First-principles data

Compound & Symmetry & Functional & Result \\
\hline
Ti2WCu6 & P6/mmm & DFT (PBEsol) & bulk modulus B$_{0}$ 180 GPa \\
K2CdSiTe4 & I-42m & DD-RSH-CAM & calculated band-gap energy 2.2 eV \\